Calculated properties

According to r2SCAN, ErIrGa [Pnma] has an elastic constant C11 of 188 GPa, an elastic constant C12 of 109 GPa, an elastic constant C13 of 93.4 GPa, an elastic constant C22 of 189 GPa, an elastic constant C23 of 138 GPa and an elastic constant C33 of 205 GPa.
At the r2SCAN level, SrMgZn₂Ga [Imm2] shows a CIELAB lightness L* of 80, a CIE 1976 a* coordinate of -1, a b* of -1 and a CIELAB chroma C* of 1.
According to r2SCAN, Y₄Ni₁₃C₄ [Cmmm] has a mean atomic volume of 13 Å^3/atom.
At the r²SCAN+rVV10 level, In₅Bi₃ [Cmmm] shows an average QTAIM charge of In of 0.09 e and an average QTAIM charge of Bi of -0.14 e.
At the r2SCAN level, FeCoPdPt [I-4m2] shows a mean ε2 over 800–2500 nm (interband only, no Drude term) of 26.
At the r2SCAN level, Ti2NbGa2 [P4/mbm] shows a Bader volume averaged over Ti sites of 11.4 Å^3, a Bader volume averaged over Nb sites of 20.1 Å^3 and a Bader volume averaged over Ga sites of 19.5 Å^3.
At the r2SCAN level, BiPt₂O₄ [I4₁/a] shows an unscreened Drude ħω_p of 2.55 eV, a minimum unscreened plasma energy over polarizations of 0.65 eV, an energy of the lowest-lying plasmon of 1.62 eV, an energy width of the transparent range above the plasmon of 0.00 eV, a solar absorptance at zero transmittance of 63 % and a light transmittance τv of a 10 nm layer of 70 %.
At the r2SCAN level, DyPdGa₂ [Cmcm] shows a plasma frequency ωp of 4.45 eV, an rms band velocity at the Fermi level of 6.08 ×10⁵ m/s, a ρ0 × λ of 15.8 ×10⁻¹⁶ Ω m², a min. plasma freq. of 4.38 eV, a highest plasma frequency ωp in any direction of 4.56 eV and a best-axis ρλ of 14.1 ×10⁻¹⁶ Ω m².
According to r2SCAN, FePt₅Cu₂ [I4/mmm] has a N(EF) including spin-orbit coupling of 0.56 per eV per atom and a cohesive energy including spin-orbit coupling of 4.98 eV/atom.
At the r2SCAN level, Mg5Pd4Zn [P4/mmm] shows an absorptive part of the interband relative permittivity at 0.5 eV of 74, an absorptive part of the interband relative permittivity at 0.75 eV of 51, an absorptive part of the interband relative permittivity at 1 eV of 28, an absorptive part of the interband relative permittivity at 1.25 eV of 23, an absorptive part of the interband relative permittivity at 1.5 eV of 14 and an absorptive part of the interband relative permittivity at 2 eV of 9.9.
At the r2SCAN level, NbPtAu [Cmcm] shows a density of states at the Fermi level of 0.60 per eV per atom.
At the r²SCAN+U level, GaVO3 [Cmcm] shows a total magnetic moment per atom of 0.0 μB/atom.
According to r2SCAN, Mg₄RhAu₃ [P4/mmm] has a N(EF) including spin-orbit coupling of 0.28 per eV per atom.
According to r²SCAN+U, TlNpO₃ [P4/mbm] has a NN Np–O separation of 2.01 Å and a NN Tl–O separation of 3.07 Å.
According to r²SCAN+rVV10, C14H18BrF2NO3 [P21] has a Bader volume averaged over C sites of 8.8 Å^3, a Bader volume averaged over H sites of 6.6 Å^3, a Bader volume averaged over O sites of 14.9 Å^3, a Bader volume averaged over N sites of 13.3 Å^3, a Bader volume averaged over Br sites of 38.3 Å^3 and a Bader volume averaged over F sites of 15.8 Å^3.
According to r2SCAN, Y₂ThSi₄ [Immm] has an absorptive part of the interband relative permittivity at 3 eV of 12 and an absorptive part of the interband relative permittivity at 5 eV of 8.6.
At the r²SCAN shifted to the HSE06 gap level, CaCoB₁₄ [Imma] shows a theoretical E_onset − Eg of 0.17 eV, a direct optical absorption onset E_onset at 10 μm⁻¹ of 1.98 eV, an α at 589 nm (direct transitions only) of 35 per μm and a maximum theoretical PV efficiency for a 0.5-micrometer-thick absorber (direct absorption only) of 24.8 %.
At the r²SCAN+rVV10 level, Na₂TlLaCl₆ [R3] shows an electric field gradient Vzz at Tl of 6.55 ×10²¹ V/m², a ηQ(Tl) of 0.00, an electric field gradient Vzz at La of 2.81 ×10²¹ V/m², a ηQ(La) of 0.00, a magnitude of the La quadrupole coupling constant of 14.0 MHz and a max. NQR freq. (La) of 3.00 MHz.
According to r2SCAN, MgInSn [P2/m] has a magnitude of the In quadrupole coupling constant of 62.9 MHz, a max. NQR freq. (In) of 10.1 MHz, an electric field gradient Vzz at Sn of 3.78 ×10²¹ V/m² and a ηQ(Sn) of 0.67.
According to r2SCAN, Sr₂FeHfO₆ [Fm-3m] has an average on-site plus induced spin moment μs per Fe of 3.97 μB.
At the r²SCAN+rVV10 level, C₆H₁₈Cl₂N₆Pt [P2₁/c] shows a Pt 5d orbital occupancy per atom of 8.5, a DOS-weighted average of E − E_VBM over occupied Pt 5d states of -1.93 eV, a C 2p orbital occupancy per atom of 2.7, a DOS-weighted average of E − E_VBM over occupied C 2p states of -6.20 eV, a N 2p orbital occupancy per atom of 3.7 and a DOS-weighted average of E − E_VBM over occupied N 2p states of -5.43 eV.
At the r²SCAN+rVV10 level, platinum(III) bromide [R-3] shows a bulk-to-shear modulus ratio of 1.69, a longitudinal wave velocity of 2.52 km/s, a transverse sound velocity of 1.45 km/s, a vm of 1.61 km/s, a TD of 160 K and an amorphous limit of the lattice thermal conductivity of 0.34 W m⁻¹ K⁻¹.
At the r²SCAN shifted to the HSE06 gap + spin-orbit coupling level, layered double perovskite Cs₄Bi₂CdCl₁₂ shows a direct optical absorption onset E_onset at 1 μm⁻¹ of 3.55 eV, a theoretical E_onset − Eg of 0.13 eV, a direct optical absorption onset E_onset at 10 μm⁻¹ of 3.79 eV, an α at 589 nm (direct transitions only) of 0.00 per μm and a maximum theoretical PV efficiency for a 0.5-micrometer-thick absorber (direct absorption only) of 1.1 %.
At the r2SCAN level, RhPt₆Cu [C2/m] shows a Rh 4d partial density of states at the Fermi level per eV per Rh atom of 1.66, a Pt 5d partial density of states at the Fermi level per eV per Pt atom of 1.32 and a Cu 3d partial density of states at the Fermi level per eV per Cu atom of 0.33.